Compound	Symmetry	System	Method	Remark	Segregation energy per Bi atom from the bulk to the relaxed fracture surface (negative for an embrittler) [eV]	Relative change in relaxed W_sep vs. the pure crystal [%]
hexagonal cobalt metal	#194	decohesion at a (0001) layer of bismuth atoms substituting for cobalt, bismuth sheet concentration 4.78/nm², equivalent to 1 in every 4 primitive planar cells, neutral supercell, split at an interlayer distance of 1.98 Å	PBEsol	this method missed its lab check	-3.74	-56.6